gaseous SO2, name: sulfur dioxide by B2GP-PLYP-D3(BJ)//ωB97X-D3(BJ) => vertical ionization energy 12.46 eV, adiabatic EA 1.17 eV